## Zn₂Y (Fd3̄m, no. 227)
mBEEF results
DOS within ~0.2 eV of E_F: 0.576 states/eV per atom

## Sc3GaAl3Ge2 (P-62m)
DFT (LDA) results
DOS within ~0.2 eV of E_F: 0.417 states/eV per atom